PBE+U gives EuAu4Sb12 [Im-3] a largest atomic spin magnetic moment of 6.760 μB.

PBEsol predicts that GaAlPSb [R3m] has a density of 4.216 g/cm^3, a ⟨d$_{NN}$⟩ of 2.446 Å, a cell length a of 4.103 Å, a lattice constant c of 20.21 Å and a mean P-site bond distance (CN = 4) of 2.442 Å.

PBE gives AuInO$_{3}$ [C2/c] a cell length a of 4.104 Å, a cell parameter along the b axis of 10.92 Å, a lattice constant c of 6.679 Å, a density of 8.370 g/cm^3, an interaxial angle β in the conventional cell of 107.5 degrees and a shortest center-to-vertex distance in the In coordination polyhedron of 2.173 Å.

PET-OMAD-S+D3(BJ) (machine-learned potential) predicts that In$_{2}$Al$_{3}$As$_{5}$ [R3m] ((0001) biaxial strain, ε = +1%) has a ΔE vs. the undeformed cell of 1.999 meV/atom and an avg. in-plane stress (+ = tension) of 1.306 GPa.

MACE-MPA-0 (machine-learned potential) predicts that Ti4In2BO [P-3m1] has a formation enthalpy of -0.9 eV atom⁻¹.

r²SCAN predicts that an isolated sheet of Hf$_{2}$TiSe$_{3}$Te$_{3}$ (strained +1% along both in-plane axes) has a work function of 5.0 eV.

LAK predicts that MoCrO$_{6}$ [Amm2] (+1.5% (001) biaxial strain, out-of-plane dimension fixed) has a conduction-band effective mass of 0.96 m_0.

LDA predicts that GaAl$_{2}$P$_{3}$ [P3m1] (keeping the InAl$_{2}$P$_{3}$ lattice) (remark: without LO-TO splitting) has an ω$_{max}$(Γ) of 408 cm-1.